## van der Waals heterostructure of monolayer ZrSe₂ on polar monolayer In₂S₃ (α-In₂Se₃ structure), 1×1 on 1×1 cells, the polar layer strained to fit, as the polar layer's dipole switches from away from ZrSe2 to toward it
rev-vdW-DF2 results
remark: not checked against measurements; rough, as the gap is nearly or fully closed; sensitive to the choice of valence shells
area-normalized energy change: 0.90 meV/Å²

## van der Waals heterostructure of monolayer InSe on polar monolayer Ga₂Te₃ (α-In₂Se₃ structure), 1×1 on 1×1 cells, the polar layer strained to fit, as the polar layer's dipole switches from away from InSe to toward it
rev-vdW-DF2 results
remark: not checked against measurements; rough, as the gap is nearly or fully closed; sensitive to the choice of valence shells
area-normalized energy change: 0.73 meV/Å²